Computed values

According to DFT-PBEsol, a thin (110)-oriented layer of GaN (approximately 8 Å thick, with Sc on the outermost Ga sites) has a mean nearest-neighbour (NN) spacing of 2.068 Å, a geometric thickness (center to center of the outermost atoms) of 6.023 Å and a nearest-neighbour distance from a substitution site to the rest of the slab of 2.070 Å.

At the DFT-r2SCAN level, the (0001) face of In2Au2Sn (P-3m1, #164) (12.8 Å slab) shows a mean nearest-neighbour (NN) spacing of 2.833 Å, a z_max − z_min of the slab's atomic positions of 11.18 Å and a shortest interatomic distance of 2.799 Å.

At the DFT-PBEsol level, the (11-20) surface of TlTaF6 (R-3m) (7.8 Å film) shows a mean nearest-neighbour (NN) spacing of 2.014 Å, a z_max − z_min of the slab's atomic positions of 6.754 Å and a shortest interatomic distance of 1.873 Å.

At the DFT-r2SCAN level, the (11-20) face of Ta2TiSiC4 (P3m1, #156) (4.9 Å slab) shows a mean nearest-neighbour (NN) spacing of 1.937 Å, a z_max − z_min of the slab's atomic positions of 3.466 Å and a shortest interatomic distance of 1.813 Å.

According to DFT-HSE06, the (010) face of ScGaN2 (Cm, #8) (5.1 Å slab) has a mean nearest-neighbour (NN) spacing of 1.918 Å, a z_max − z_min of the slab's atomic positions of 3.506 Å and a shortest interatomic distance of 1.808 Å.

At the DFT-r2SCAN level, the (110) face of TaPt (Pmma, #51) (8.7 Å slab) shows a mean nearest-neighbour (NN) spacing of 2.659 Å, a z_max − z_min of the slab's atomic positions of 8.202 Å and a shortest interatomic distance of 2.564 Å.

At the DFT-HSE06 level, the (11-20) face of NaLuSe2 (R-3m, #166) (4.0 Å slab) shows a mean nearest-neighbour (NN) spacing of 2.711 Å, a z_max − z_min of the slab's atomic positions of 2.400 Å and a shortest interatomic distance of 2.653 Å.

At the DFT-r2SCAN level, the (100) face of Ba2Sr2Ca3 (P-1, #2) (7.7 Å slab) shows a mean nearest-neighbour (NN) spacing of 3.933 Å, a z_max − z_min of the slab's atomic positions of 7.062 Å and a shortest interatomic distance of 3.742 Å.

At the DFT-r2SCAN level, the (11-20) face of SrAu6Ge (R-3m, #166) (10.3 Å slab) shows a mean nearest-neighbour (NN) spacing of 2.632 Å, a z_max − z_min of the slab's atomic positions of 9.364 Å and a shortest interatomic distance of 2.478 Å.

At the DFT-r2SCAN level, the (001) surface of AuCu2 (I41/amd) (5.7 Å film) shows a mean nearest-neighbour (NN) spacing of 2.580 Å, a z_max − z_min of the slab's atomic positions of 3.706 Å and a shortest interatomic distance of 2.550 Å.

At the DFT-PBEsol level, the (100) face of MgZn2S3 (I-4m2, #119) (7.7 Å slab) shows a mean nearest-neighbour (NN) spacing of 2.297 Å, a z_max − z_min of the slab's atomic positions of 6.247 Å and a shortest interatomic distance of 2.260 Å.

According to DFT-r2SCAN, the (110) surface of WRhPt (I4mm) (3.9 Å film) has a mean nearest-neighbour (NN) spacing of 2.545 Å, a z_max − z_min of the slab's atomic positions of 1.908 Å and a shortest interatomic distance of 2.507 Å.

According to DFT-r2SCAN, the (100) face of SrCaAg (I4mm, #107) (7.6 Å slab) has a mean nearest-neighbour (NN) spacing of 3.173 Å, a z_max − z_min of the slab's atomic positions of 6.391 Å and a shortest interatomic distance of 3.032 Å.

According to DFT-r2SCAN, the (100) face of Hf2Cu2Ga (P4/mbm, #127) (13.0 Å slab) has a mean nearest-neighbour (NN) spacing of 2.533 Å, a z_max − z_min of the slab's atomic positions of 11.66 Å and a shortest interatomic distance of 2.407 Å.

According to DFT-r2SCAN, the (001) surface of Ra2AuO3 (Immm) (20.1 Å film) has a mean nearest-neighbour (NN) spacing of 2.323 Å, a z_max − z_min of the slab's atomic positions of 17.66 Å and a shortest interatomic distance of 2.057 Å.

According to rVV10, a freestanding sheet of NpSeO5 (P2_1/m, #11) (1 monolayer) (remark: doubtful: the cells may be in different spin or electronic states, so their differences needn't come from the stated change) has a mean nearest-neighbour (NN) spacing of 1.752 Å, a geometric thickness (center to center of the outermost atoms) of 3.304 Å, a unit-cell parameter a of 4.309 Å and a cell length b of 9.592 Å.

According to HSE06+D3, a freestanding sheet of Hf2SnS4Se2 (Cm, #8) (2-layer slab) has a mean nearest-neighbour (NN) spacing of 2.542 Å, a geometric thickness (center to center of the outermost atoms) of 9.441 Å and an avg. interlayer spacing of 6.274 Å.

At the DFT-r2SCAN level, the (0001) face of Co3Zn2Ge2 (R-3m, #166) (19.3 Å slab) shows a mean nearest-neighbour (NN) spacing of 2.392 Å, a z_max − z_min of the slab's atomic positions of 17.76 Å and a shortest interatomic distance of 2.294 Å.

At the DFT-r2SCAN level, the (010) face of Pd4CuSn (C2/m, #12) (4.3 Å slab) shows a mean nearest-neighbour (NN) spacing of 2.693 Å, a z_max − z_min of the slab's atomic positions of 2.712 Å and a shortest interatomic distance of 2.693 Å.

According to DFT-r2SCAN, the (0001) face of CrRh2 (P6_3/mmc, #194) (6.4 Å slab) has a mean nearest-neighbour (NN) spacing of 2.491 Å, a z_max − z_min of the slab's atomic positions of 3.926 Å and a shortest interatomic distance of 2.491 Å.

According to DFT-HSE06, the (11-20) face of Cs4BeP2 (R-3m, #166) (14.9 Å slab) has a mean nearest-neighbour (NN) spacing of 2.847 Å, a z_max − z_min of the slab's atomic positions of 12.68 Å and a shortest interatomic distance of 1.991 Å.

According to DFT-r2SCAN, the (010) face of Mg2Pd3Zn4 (C2/m, #12) (5.9 Å slab) has a mean nearest-neighbour (NN) spacing of 2.591 Å, a z_max − z_min of the slab's atomic positions of 4.207 Å and a shortest interatomic distance of 2.531 Å.

At the DFT-r2SCAN level, the (101) face of Ba2LaRh (P4/nmm, #129) (4.0 Å slab) shows a mean nearest-neighbour (NN) spacing of 3.053 Å, a z_max − z_min of the slab's atomic positions of 2.741 Å and a shortest interatomic distance of 2.674 Å.

According to DFT-r2SCAN, the (110) face of Pd5Te (C2/m, #12) (9.2 Å slab) has a mean nearest-neighbour (NN) spacing of 2.611 Å, a z_max − z_min of the slab's atomic positions of 7.287 Å and a shortest interatomic distance of 2.558 Å.